DFT results

According to r2SCAN meta-GGA, Nb₂Os₃Sn₂ [No. 160] has a formation enthalpy of -0.2 eV per atom.